Cd6S5Te in C2, (1 0 0) slab, 6.3-Å-thick slab | WC (remark: doubtful: it includes the strain energy of another functional's geometry) | surface energy: 0.50 J/m²
As2KORbSc2 in I4mm, (1 0 0) slab, 10.8-Å-thick slab | SevenNet-l3i5 (machine-learned potential) | surface energy: 0.58 J/m²
AlCdCl4 in P-1, 2D sheet, 1 ML | rev-vdW-DF2 | cleavage energy: 0.17 J/m²
Al2Ru in I4/mmm, Hg(Al), 1-in-18 replacement | PBEsol (remark: doubtful) | substitution energy: 2.13 eV
Ga3Al2B3P8 in P222 | MACE-MPA-0 (machine-learned potential) | volume: 17.1 Å³ per atom
ordered SrSe0.8Te0.2 in I4/m | HSE12s+SOC | calculated band gap: 2.71 eV
BNTi2 in Cmcm, (0 0 1) slab, 6.0-Å-thick slab | PBEsol | calculated band gap: 0.00 eV
Sr3LaPd4 in P4/mmm, Ag substituting for Pd (8-fold site), 1 in 16 | r2SCAN | lattice constant a: 3.699 Å | lattice constant c: 14.97 Å | mean distance from the doped site to its 8 nearest neighbours: 3.276 Å | change in volume per atom: 0.779 %
Hf2InPd3 in P-3m1, (10-10) slab, 12.0-Å-thick slab | HSE06 | work function: 4.14 eV
ordered Sn0.8Ge0.2Se in I4 | r2SCAN | lattice constant a: 9.421 Å | lattice constant c: 6.038 Å
CoGa4Ru2Sc in R-3m | HSEsol | density of states within about 0.2 eV of the Fermi level: 0.235 states/eV per atom
AgAu2 in I4_1/amd | r²SCAN+SOC | density of states within about 0.4 eV of the Fermi level: 0.300 states/eV per atom